RPBE at r2SCAN's lattice gives the Cu interstitial next to a substitutional Al impurity in diamond cubic Si in Fd3̄m (charge 0, C3v symmetry) a bond length Al-Si (the shortest at the defect, 64-site cell, one k-point) of 2.357 Å.